Calculated properties

compound; space group; case; functional; remark; distance from the As atom to its nearest neighbour, O (charge +7) [Å]; displacement of the As atom from the lattice site (charge +7) [Å]
WO3; P21/c; As on O's site, on the 4e site with 2 W neighbours at a mean 1.91 Å; DD-RSH-CAM; this charge state isn't settled; 1.76; 2.03